Calculated properties

According to r2SCAN, Na impurity in V$_{2}$N (space group P$\bar{3}$1m) (Δμ$_{i}$ ≤ 0 and vacancy E$_{f}$ ≥ 0 as the only bounds on the rich limits, no limits from other compounds) (remark: this method missed its lab check) has an equilibrium activation energy for diffusion by the V vacancy mechanism, relative to its most stable site (V-rich limit) of 5.10 eV and an equilibrium E$_{a}$ for V-vacancy-assisted diffusion from the ground-state site, N-rich of 3.45 eV.

At the PBEsol on r²SCAN geometries level, Ca impurity in VN (space group P$\bar{6}$m2) (Δμ$_{i}$ ≤ 0 and vacancy E$_{f}$ ≥ 0 as the only bounds on the rich limits, no limits from other compounds) (remark: the same calculation in r2SCAN missed its lab check; a structure wasn't relaxed in its final electronic state; this route is in doubt) shows an equilibrium activation energy for diffusion by the V vacancy mechanism, relative to its most stable site (V-rich limit) of 6.67 eV and an equilibrium E$_{a}$ for V-vacancy-assisted diffusion from the ground-state site, N-rich of 3.91 eV.